Simulation summary

Compound & System & Method & Nearest-neighbour distance d$_{NN}$ of Ti (neighbour: Te), charge 0 [angstrom] & Magnitude of the Ti displacement from its lattice site for defect charge 0 [angstrom] \\
\hline
cadmium telluride & Ti dopant on a Cd site (TiCd) & DD-RSH-CAM & 2.82 & 0.05 \\